DFT results

Task: estimate the harmonic transition-state theory on RPBE//rev-vdW-DF2 result for c-[CH(O)CHCHCHCH]* → CHCHCHCHCHO* on Cu(111).
Answer: log10 of the forward rate constant in s⁻¹ (200 °C) 5.5, log10 of the forward rate constant in s⁻¹ (300 °C) 6.9, log10 of the forward rate constant in s⁻¹ (400 °C) 7.8 and log10 of the backward rate constant in s⁻¹ (300 °C) 6.7

Task: estimate the harmonic transition-state theory on r²SCAN+rVV10//rev-vdW-DF2 result for the reaction Ir(hfac)* + O* → Ir* + CF3C(O)2CHC(CF3)O* on Ir(211) (hfac: hexafluoroacetylacetonate) (remark: the same calculation in rev-vdW-DF2 missed its lab check on barriers; the barrier may be too low, as DFT didn't follow the whole path; a much lower path may exist).
Answer: log10 of the forward rate constant in s⁻¹ (200 °C, per site at unit coverages) -9.8, log10 of the forward rate constant in s⁻¹ (300 °C, per site at unit coverages) -6.0, log10 of the forward rate constant in s⁻¹ (400 °C, per site at unit coverages) -3.3 and log10 of the backward rate constant in s⁻¹ (300 °C, per site at unit coverages) 4.6

Q: What does harmonic transition-state theory on r²SCAN+rVV10//rev-vdW-DF2 give for the elementary step CCHCHCHO* + O* → CCHCCHO* + OH* on Mo(321) (remark: the same calculation in rev-vdW-DF2 missed its lab check on barriers)?
A: The log10 of the forward rate constant in s⁻¹ (200 °C, per site at unit coverages) is -4.9, the log10 of the forward rate constant in s⁻¹ (300 °C, per site at unit coverages) is -1.8, the log10 of the forward rate constant in s⁻¹ (400 °C, per site at unit coverages) is 0.4 and the log10 of the backward rate constant in s⁻¹ (300 °C, per site at unit coverages) is 1.3.

Task: estimate the harmonic transition-state theory on r²SCAN+rVV10//rev-vdW-DF2 result for Ta(NH3)Cl3* → Ta(NH3)Cl2* + Cl* on the N-terminated ε-TaN(10-11) surface (remark: the same calculation in rev-vdW-DF2 missed its lab check on barriers).
Answer: log10 of the forward rate constant in s⁻¹ (200 °C) 9.7, log10 of the forward rate constant in s⁻¹ (300 °C) 10.2, log10 of the forward rate constant in s⁻¹ (400 °C) 10.5 and log10 of the backward rate constant in s⁻¹ (300 °C, per site at unit coverages) 5.4

Q: What does harmonic transition-state theory on rev-vdW-DF2 give for the reaction W(CH3)3* → W(CH3)2* + CH3* on Si-terminated tetragonal WSi2(112) (remark: this method missed its lab check on barriers; the saddle has no imaginary mode on a rigid slab; further bonds break past the saddle)?
A: The log10 of the forward rate constant in s⁻¹ (200 °C) is 10.2, the log10 of the forward rate constant in s⁻¹ (300 °C) is 10.7, the log10 of the forward rate constant in s⁻¹ (400 °C) is 11.0 and the log10 of the backward rate constant in s⁻¹ (300 °C, per site at unit coverages) is -5.8.

Q: What does harmonic transition-state theory on RPBE//rev-vdW-DF2 give for cleavage of chlorine from surface-bound Al(CH3)3Cl, with Al(CH3)3 and Cl both staying adsorbed, on RuAl(100) terminated by aluminum (remark: an adsorbate has partly split)?
A: The log10 of the forward rate constant in s⁻¹ (200 °C) is 12.7, the log10 of the forward rate constant in s⁻¹ (300 °C) is 12.7 and the log10 of the forward rate constant in s⁻¹ (400 °C) is 12.7.

Q: What does harmonic transition-state theory on optB88-vdW//rev-vdW-DF2 give for the reaction Ru(CH3C(CH2)CHC(CH2)CH2)(EtCp)* → Ru(EtCp)* + CH3C(CH2)CHC(CH2)CH2* on Ru(10-15) (remark: the same calculation in rev-vdW-DF2 missed its lab check on barriers)?
A: The log10 of the forward rate constant in s⁻¹ (200 °C) is 11.4, the log10 of the forward rate constant in s⁻¹ (300 °C) is 11.7, the log10 of the forward rate constant in s⁻¹ (400 °C) is 11.8 and the log10 of the backward rate constant in s⁻¹ (300 °C, per site at unit coverages) is 3.0.

Q: What does harmonic transition-state theory on optB88-vdW//rev-vdW-DF2 give for the surface reaction Si3H8(a) → SiH3SiH2SiH2(a) + H(a) on the Si termination of hexagonal MoSi2(10-11) (remark: the same calculation in rev-vdW-DF2 missed its lab check on barriers; the saddle has no imaginary mode on a rigid slab; the saddle is mainly another motion than the bond's breaking)?
A: The log10 of the forward rate constant in s⁻¹ (200 °C) is 8.7, the log10 of the forward rate constant in s⁻¹ (300 °C) is 9.2, the log10 of the forward rate constant in s⁻¹ (400 °C) is 9.6 and the log10 of the reaction probability per collision from the gas (300 °C) is -1.9.

Task: estimate the harmonic transition-state theory on optB88-vdW//rev-vdW-DF2 result for the elementary step Mo(NH)Br4* → Mo(NH)Br3* + Br* on β-Mo2N(001) (Mo/N termination) (remark: the same calculation in rev-vdW-DF2 missed its lab check on barriers).
Answer: log10 of the forward rate constant in s⁻¹ (200 °C) 10.0, log10 of the forward rate constant in s⁻¹ (300 °C) 10.5 and log10 of the forward rate constant in s⁻¹ (400 °C) 10.8

Task: estimate the harmonic transition-state theory on r²SCAN+rVV10//rev-vdW-DF2 result for the elementary step CHCCHC* + O* → CCHCC* + OH* on Co(0001) (remark: the same calculation in rev-vdW-DF2 missed its lab check on barriers; its magnetic state may differ from rev-vdW-DF2's).
Answer: log10 of the forward rate constant in s⁻¹ (200 °C, per site at unit coverages) -1.2, log10 of the forward rate constant in s⁻¹ (300 °C, per site at unit coverages) 1.4, log10 of the forward rate constant in s⁻¹ (400 °C, per site at unit coverages) 3.2 and log10 of the backward rate constant in s⁻¹ (300 °C, per site at unit coverages) 4.1

Task: estimate the harmonic transition-state theory on r²SCAN+rVV10//rev-vdW-DF2 result for H2O(ads) → OH(ads) + H(ads) on Si-terminated IrSi(011) (axes b < a < c) (remark: the same calculation in rev-vdW-DF2 missed its lab check on barriers).
Answer: log10 of the forward rate constant in s⁻¹ (200 °C) 11.6, log10 of the forward rate constant in s⁻¹ (300 °C) 11.7, log10 of the forward rate constant in s⁻¹ (400 °C) 11.8, log10 of the backward rate constant in s⁻¹ (300 °C, per site at unit coverages) 1.9 and log10 of the reaction probability per collision from the gas (300 °C) 0.0

Q: What does harmonic transition-state theory on RPBE//rev-vdW-DF2 give for the reaction cyclo[CCCH2CHCCHCHCH2]* → cyclo[CCCH2CHCCCHCH2]* + H* on Rh(211)?
A: The log10 of the forward rate constant in s⁻¹ (200 °C) is 10.7, the log10 of the forward rate constant in s⁻¹ (300 °C) is 11.1, the log10 of the forward rate constant in s⁻¹ (400 °C) is 11.4 and the log10 of the backward rate constant in s⁻¹ (300 °C, per site at unit coverages) is 7.5.